We ran HSE06 ΔSCF on r2SCAN+rVV10 geometries on a surface In atom (bonded to 4 O, and to Cl of the adsorbate; 1.2 Å below the adsorbate-free surface's top heavy atom) beside intact adsorbed TiCl4 on bare a-InGaZnO4 surface (adsorption density 0.86 nm⁻²) (remark: its lab check passed, but had no case like this; one small patch, and a learned potential made the glass) and found that its In 3d5/2 chemical shift referenced to the substrate's own In 3d5/2 line is 0.33 eV.